Simulation summary

methylated amorphous SiO2 (a model of SiOCH), with 2.8 Si-CH3 and 1.4 OH per nm², reaction O-H* + TiI4 → O-TiI3* + HI, 1.45 nm² cell / HSE06-D3(BJ)//r2SCAN+rVV10 (remark: r2SCAN+rVV10 missed its lab check on barriers; one patch of a glass that a learned potential made; the slab may have a lower form) / activation barrier (from the adsorbed state): 0.54 eV / transition-state energy (relative to the separated reactants): -0.38 eV